Computed values

| compound | space group | theory | result |
|---|---|---|---|
| Zn2P2S7 | C2 | r2SCAN meta-GGA | calculated smallest direct gap 2.78 eV |
| Sc4TiO4Se4 | C2/m | r2SCAN meta-GGA | calculated smallest direct gap 0.32 eV |
| Rb3La3HfS8 | R-3m | HSE06 hybrid DFT | calculated smallest direct gap 3.01 eV; bandgap calculated with spin–orbit coupling (SOC) 2.96 eV; calculated minimum direct band gap with spin-orbit coupling 2.96 eV |
| CeZrF7 | P21 | HSE06 hybrid DFT | calculated smallest direct gap 4.44 eV |
| Cs2PdPoO6 | P-3m1 | HSE06 hybrid DFT | calculated smallest direct gap 3.36 eV; bandgap calculated with spin–orbit coupling (SOC) 3.36 eV; calculated minimum direct band gap with spin-orbit coupling 3.36 eV |
| Mn2SnS4 | Cmmm | GW (G₀W₀@r²SCAN) | calculated smallest direct gap 1.55 eV; bandgap calculated with spin–orbit coupling (SOC) 1.38 eV; Z(VBM) 0.72; Z factor at the conduction band edge 0.77 |
| Pb2HgO2F2 | C2/m | HSE06 hybrid DFT | calculated smallest direct gap 3.83 eV; bandgap calculated with spin–orbit coupling (SOC) 3.48 eV; calculated minimum direct band gap with spin-orbit coupling 3.70 eV |
| CoCl2·2H2O | C2/m | GW (G₀W₀@r²SCAN) | calculated smallest direct gap 4.47 eV; bandgap calculated with spin–orbit coupling (SOC) 4.37 eV; Z(VBM) 0.70; Z factor at the conduction band edge 0.69 |
| YBi2InO6 | P21/c | HSE06 hybrid DFT | calculated smallest direct gap 4.05 eV; bandgap calculated with spin–orbit coupling (SOC) 3.61 eV; calculated minimum direct band gap with spin-orbit coupling 3.65 eV |
| vacancy-ordered double perovskite Rb2PdBr6 | Fm-3m | HSE06 hybrid DFT | calculated smallest direct gap 1.32 eV; bandgap calculated with spin–orbit coupling (SOC) 1.23 eV |
| C15H14N2O6 | P-1 | HSE06 hybrid DFT | calculated smallest direct gap 3.03 eV; bandgap calculated with spin–orbit coupling (SOC) 3.03 eV |
| CoSnF4 | C2 | HSE06 hybrid DFT | calculated smallest direct gap 4.29 eV; bandgap calculated with spin–orbit coupling (SOC) 4.17 eV |
| USn2Cl8 | C2/m | HSE06 hybrid DFT | calculated smallest direct gap 2.93 eV |
| La3BiMn8O20 | Pm | HSE06 hybrid DFT | calculated smallest direct gap 2.87 eV; bandgap calculated with spin–orbit coupling (SOC) 2.82 eV |
| Na6RuF12 | P-1 | HSE06 hybrid DFT | calculated smallest direct gap 2.42 eV |
| LuZn3As3 | P63/mmc | HSE06 hybrid DFT | calculated smallest direct gap 1.41 eV; bandgap calculated with spin–orbit coupling (SOC) 0.68 eV |